First-principles data

DFT (r2SCAN) run on L12 ZrRh3 [Pm-3m] finished: r2SCAN electron-phonon resistivity at 300 K in the lowest-resistivity direction = 11.96 μΩ cm, ρ_max/ρ_min over crystal directions in r2SCAN = 1, electrical resistivity due to phonon scattering at 77 K, calculated with Ziman's formula and the r2SCAN functional = 1.71 μΩ cm, temperature coefficient of the phonon-limited resistivity at 300 K in r2SCAN = 0.36 % per K, electron transport lifetime τtr at 300 K (Drude model, r2SCAN) = 10.8 fs, plasma energy ħω_p (r2SCAN) = 6.15 eV
DFT (r2SCAN) run on intermetallic ZrGa2 [Cmmm] finished: r2SCAN electron-phonon resistivity at 300 K in the lowest-resistivity direction = 16.70 μΩ cm, ρ_max/ρ_min over crystal directions in r2SCAN = 1.77, electrical resistivity due to phonon scattering at 77 K, calculated with Ziman's formula and the r2SCAN functional = 3.17 μΩ cm, temperature coefficient of the phonon-limited resistivity at 300 K in r2SCAN = 0.362 % per K, electron transport lifetime τtr at 300 K (Drude model, r2SCAN) = 13.6 fs, plasma energy ħω_p (r2SCAN) = 4.20 eV
DFT (r2SCAN) run on ZrCu2P2 (zirconium copper phosphide) [P-3m1] finished: r2SCAN electron-phonon resistivity at 300 K in the lowest-resistivity direction = 16.66 μΩ cm, ρ_max/ρ_min over crystal directions in r2SCAN = 1.68, electrical resistivity due to phonon scattering at 77 K, calculated with Ziman's formula and the r2SCAN functional = 2.83 μΩ cm, temperature coefficient of the phonon-limited resistivity at 300 K = 0.386 % per K, electron transport lifetime τtr at 300 K (Drude model, r2SCAN) = 29.0 fs, plasma energy ħω_p (r2SCAN) = 2.72 eV
DFT (r2SCAN) run on rock-salt ScBi [Fm-3m] finished: r2SCAN electron-phonon resistivity at 300 K in the lowest-resistivity direction = 19.58 μΩ cm, ρ_max/ρ_min over crystal directions in r2SCAN = 1, phonon-limited electrical resistivity at 77 K from the Ziman formula = 2.97 μΩ cm, temperature coefficient of the phonon-limited resistivity at 300 K in r2SCAN = 0.364 % per K, electron transport lifetime τtr at 300 K (Drude model, r2SCAN) = 40.7 fs, plasma energy ħω_p (r2SCAN) = 2.48 eV
DFT (r2SCAN) run on Na2MgP [P4/nmm] finished: r2SCAN electron-phonon resistivity at 300 K in the lowest-resistivity direction = 8.80 μΩ cm, ρ_max/ρ_min over crystal directions in r2SCAN = 70.50, electrical resistivity due to phonon scattering at 77 K, calculated with Ziman's formula and the r2SCAN functional = 2.38 μΩ cm, temperature coefficient of the phonon-limited resistivity at 300 K in r2SCAN = 0.353 % per K, electron transport lifetime τtr at 300 K (Drude model, r2SCAN) = 50.5 fs, plasma energy ħω_p (r2SCAN) = 2.72 eV
DFT (r2SCAN) run on NaCa2Cu6Ge6 (sodium calcium copper germanide) [I4/mmm] finished: r2SCAN electron-phonon resistivity at 300 K in the lowest-resistivity direction = 10.65 μΩ cm, ρ_max/ρ_min over crystal directions in r2SCAN = 1.45, electrical resistivity due to phonon scattering at 77 K, calculated with Ziman's formula and the r2SCAN functional = 2.37 μΩ cm, temperature coefficient of the phonon-limited resistivity at 300 K in r2SCAN = 0.356 % per K, electron transport lifetime τtr at 300 K (Drude model, r2SCAN) = 10.8 fs, plasma energy ħω_p (r2SCAN) = 5.80 eV
DFT (r2SCAN) run on Ni3Be2Zn [P4/mmm] finished: r2SCAN electron-phonon resistivity at 300 K in the lowest-resistivity direction = 3.32 μΩ cm, ρ_max/ρ_min over crystal directions in r2SCAN = 1.54, phonon-limited electrical resistivity at 77 K from the Ziman formula = 0.44 μΩ cm, temperature coefficient of the phonon-limited resistivity at 300 K in r2SCAN = 0.41 % per K, electron transport lifetime τtr at 300 K (Drude model, r2SCAN) = 28.6 fs, plasma energy ħω_p (r2SCAN) = 6.29 eV
DFT (r2SCAN) run on intermetallic LuMgPd2 [Fm-3m] finished: r2SCAN electron-phonon resistivity at 300 K in the lowest-resistivity direction = 8.77 μΩ cm, ρ_max/ρ_min over crystal directions in r2SCAN = 1, electrical resistivity due to phonon scattering at 77 K, calculated with Ziman's formula and the r2SCAN functional = 1.90 μΩ cm, temperature coefficient of the phonon-limited resistivity at 300 K in r2SCAN = 0.34 % per K, electron mean free time in the Drude model at 300 K = 11.6 fs, plasma energy ħω_p (r2SCAN) = 6.92 eV
DFT (r2SCAN) run on MgTi2N3 (magnesium titanium nitride) [Immm] finished: r2SCAN electron-phonon resistivity at 300 K in the lowest-resistivity direction = 22.93 μΩ cm, ρ_max/ρ_min over crystal directions in r2SCAN = 1.58, electrical resistivity due to phonon scattering at 77 K, calculated with Ziman's formula and the r2SCAN functional = 1.43 μΩ cm, temperature coefficient of the phonon-limited resistivity at 300 K in r2SCAN = 0.473 % per K, electron mean free time in the Drude model at 300 K = 8.8 fs, plasma energy ħω_p (r2SCAN) = 4.57 eV
DFT (r2SCAN) run on L10 PdZn finished: r2SCAN electron-phonon resistivity at 300 K in the lowest-resistivity direction = 2.70 μΩ cm
DFT (r2SCAN) run on AcPtSi3 (actinium platinum silicide) [I4mm] finished: r2SCAN electron-phonon resistivity at 300 K in the lowest-resistivity direction = 14.01 μΩ cm, ρ_max/ρ_min over crystal directions in r2SCAN = 2.87, electrical resistivity due to phonon scattering at 77 K, calculated with Ziman's formula and the r2SCAN functional = 2.12 μΩ cm, temperature coefficient of the phonon-limited resistivity at 300 K in r2SCAN = 0.39 % per K, electron transport lifetime τtr at 300 K (Drude model, r2SCAN) = 12.0 fs, plasma energy ħω_p (r2SCAN) = 4.77 eV
DFT (r2SCAN) run on YAl2C2 (yttrium aluminum carbide) [P-3m1] finished: r2SCAN electron-phonon resistivity at 300 K in the lowest-resistivity direction = 11.36 μΩ cm, ρ_max/ρ_min over crystal directions in r2SCAN = 17.30, electrical resistivity due to phonon scattering at 77 K, calculated with Ziman's formula and the r2SCAN functional = 1.57 μΩ cm, temperature coefficient of the phonon-limited resistivity at 300 K = 0.431 % per K, electron transport lifetime τtr at 300 K (Drude model, r2SCAN) = 12.5 fs, plasma energy ħω_p (r2SCAN) = 4.86 eV
DFT (r2SCAN) run on intermetallic NaAu2 [Fd-3m] finished: r2SCAN electron-phonon resistivity at 300 K in the lowest-resistivity direction = 10.88 μΩ cm, ρ_max/ρ_min over crystal directions in r2SCAN = 1, electrical resistivity due to phonon scattering at 77 K, calculated with Ziman's formula and the r2SCAN functional = 2.44 μΩ cm, temperature coefficient of the phonon-limited resistivity at 300 K in r2SCAN = 0.34 % per K, electron transport lifetime τtr at 300 K (Drude model, r2SCAN) = 13.3 fs, plasma energy ħω_p (r2SCAN) = 5.81 eV
DFT (r2SCAN) run on LiNiH3 (lithium nickel hydride) [Pm-3m] finished: r2SCAN electron-phonon resistivity at 300 K in the lowest-resistivity direction = 3.60 μΩ cm, ρ_max/ρ_min over crystal directions in r2SCAN = 1, electrical resistivity due to phonon scattering at 77 K, calculated with Ziman's formula and the r2SCAN functional = 0.12 μΩ cm, temperature coefficient of the phonon-limited resistivity at 300 K in r2SCAN = 0.667 % per K, electron transport lifetime τtr at 300 K (Drude model, r2SCAN) = 34.6 fs, plasma energy ħω_p (r2SCAN) = 6.27 eV
DFT (r2SCAN) run on TiP-type ZrAs [P63/mmc] finished: r2SCAN electron-phonon resistivity at 300 K in the lowest-resistivity direction = 32.29 μΩ cm, ρ_max/ρ_min over crystal directions in r2SCAN = 1.61, electrical resistivity due to phonon scattering at 77 K, calculated with Ziman's formula and the r2SCAN functional = 5.30 μΩ cm, temperature coefficient of the phonon-limited resistivity at 300 K in r2SCAN = 0.366 % per K, electron transport lifetime τtr at 300 K (Drude model, r2SCAN) = 15.2 fs, plasma energy ħω_p (r2SCAN) = 2.95 eV
DFT (r2SCAN) run on PdPt4InSi (palladium platinum indium silicide) [P4/mmm] finished: r2SCAN electron-phonon resistivity at 300 K in the lowest-resistivity direction = 8.83 μΩ cm, ρ_max/ρ_min over crystal directions in r2SCAN = 1.28, electrical resistivity due to phonon scattering at 77 K, calculated with Ziman's formula and the r2SCAN functional = 1.84 μΩ cm, temperature coefficient of the phonon-limited resistivity at 300 K in r2SCAN = 0.35 % per K, electron mean free time in the Drude model at 300 K = 20.3 fs, plasma energy ħω_p (r2SCAN) = 5.03 eV
DFT (r2SCAN) run on ZrAs2 [Pnma] finished: r2SCAN electron-phonon resistivity at 300 K in the lowest-resistivity direction = 41.76 μΩ cm, ρ_max/ρ_min over crystal directions in r2SCAN = 2.97, electrical resistivity due to phonon scattering at 77 K, calculated with Ziman's formula and the r2SCAN functional = 7.49 μΩ cm, temperature coefficient of the phonon-limited resistivity at 300 K in r2SCAN = 0.368 % per K, electron transport lifetime τtr at 300 K (Drude model, r2SCAN) = 27.6 fs, plasma energy ħω_p (r2SCAN) = 1.80 eV
DFT (r2SCAN) run on intermetallic MgPd2Sn [Fm-3m] finished: r2SCAN electron-phonon resistivity at 300 K in the lowest-resistivity direction = 10.11 μΩ cm, ρ_max/ρ_min over crystal directions in r2SCAN = 1, electrical resistivity due to phonon scattering at 77 K, calculated with Ziman's formula and the r2SCAN functional = 2.15 μΩ cm, temperature coefficient of the phonon-limited resistivity at 300 K in r2SCAN = 0.34 % per K, electron transport lifetime τtr at 300 K (Drude model, r2SCAN) = 8.5 fs, plasma energy ħω_p (r2SCAN) = 7.56 eV
DFT (r2SCAN) run on L12 Ni3Si finished: r2SCAN electron-phonon resistivity at 300 K in the lowest-resistivity direction = 36.36 μΩ cm, ρ_max/ρ_min over crystal directions in r2SCAN = 1, electrical resistivity due to phonon scattering at 77 K, calculated with Ziman's formula and the r2SCAN functional = 5.07 μΩ cm, temperature coefficient of the phonon-limited resistivity at 300 K in r2SCAN = 0.37 % per K, electron transport lifetime τtr at 300 K (Drude model, r2SCAN) = 34.7 fs, plasma energy ħω_p (r2SCAN) = 1.97 eV
DFT (r2SCAN) run on LaCoBN [P4/nmm] finished: r2SCAN electron-phonon resistivity at 300 K in the lowest-resistivity direction = 31.06 μΩ cm
DFT (r2SCAN) run on Li2PdGe (lithium palladium germanide) [F-43m] finished: r2SCAN electron-phonon resistivity at 300 K in the lowest-resistivity direction = 10.51 μΩ cm, ρ_max/ρ_min over crystal directions in r2SCAN = 1, electrical resistivity due to phonon scattering at 77 K, calculated with Ziman's formula and the r2SCAN functional = 1.80 μΩ cm, temperature coefficient of the phonon-limited resistivity at 300 K in r2SCAN = 0.37 % per K, electron transport lifetime τtr at 300 K (Drude model, r2SCAN) = 8.4 fs, plasma energy ħω_p (r2SCAN) = 7.46 eV
DFT (r2SCAN) run on intermetallic LaGa2 [P6/mmm] finished: r2SCAN electron-phonon resistivity at 300 K in the lowest-resistivity direction = 44.20 μΩ cm, ρ_max/ρ_min over crystal directions in r2SCAN = 2.09, electrical resistivity due to phonon scattering at 77 K, calculated with Ziman's formula and the r2SCAN functional = 11.32 μΩ cm, temperature coefficient of the phonon-limited resistivity at 300 K in r2SCAN = 0.34 % per K, electron transport lifetime τtr at 300 K (Drude model, r2SCAN) = 6.2 fs, plasma energy ħω_p (r2SCAN) = 3.84 eV
DFT (r2SCAN) run on intermetallic PdIn2 [Fm-3m] finished: r2SCAN electron-phonon resistivity at 300 K in the lowest-resistivity direction = 5.95 μΩ cm, ρ_max/ρ_min over crystal directions in r2SCAN = 1, electrical resistivity due to phonon scattering at 77 K, calculated with Ziman's formula and the r2SCAN functional = 1.19 μΩ cm, temperature coefficient of the phonon-limited resistivity at 300 K in r2SCAN = 0.35 % per K, electron transport lifetime τtr at 300 K (Drude model, r2SCAN) = 12.3 fs, plasma energy ħω_p (r2SCAN) = 8.20 eV
DFT (r2SCAN) run on Lu2PS [P4/mmm] finished: r2SCAN electron-phonon resistivity at 300 K in the lowest-resistivity direction = 13.93 μΩ cm, ρ_max/ρ_min over crystal directions in r2SCAN = 1.13, electrical resistivity due to phonon scattering at 77 K, calculated with Ziman's formula and the r2SCAN functional = 2.48 μΩ cm, temperature coefficient of the phonon-limited resistivity at 300 K in r2SCAN = 0.366 % per K, electron transport lifetime τtr at 300 K (Drude model, r2SCAN) = 11.0 fs, plasma energy ħω_p (r2SCAN) = 5.42 eV